Calculated properties

Within LAK on r2SCAN geometries, an In atom (bonded to 6 O at 2.05 to 2.50 Å) in a-InGaZnO$_{4}$ (cooling rate 270 K/ps) (defect-free, quenched sample 2) (remark: such values missed their lab check, which had only other elements; a learned potential made the glass) is found to have a quadrupole coupling C_Q of ¹¹⁵In of 206 MHz.